{"compound": "baddeleyite-type hafnia", "system": "C_O-Nb_Hf pair, q = +3, 3-fold coordinated O site, host O–Hf bond lengths 2.04–2.14 Å", "method": "r²SCAN", "Bader partial charge q on one hafnium atom lying 3.1 Å from the defect center [e]": 2.64, "Bader partial charge q on one hafnium atom lying 3.2 Å from the defect center [e]": 2.63, "Bader partial charge q on one hafnium atom lying 3.3 Å from the defect center [e]": 2.60, "Bader partial charge q on one oxygen atom lying 3.4 Å from the defect center [e]": -1.32, "Bader partial charge q on one oxygen atom lying 3.8 Å from the defect center [e]": -1.29, "Bader partial charge q on one oxygen atom lying 3.9 Å from the defect center [e]": -1.35}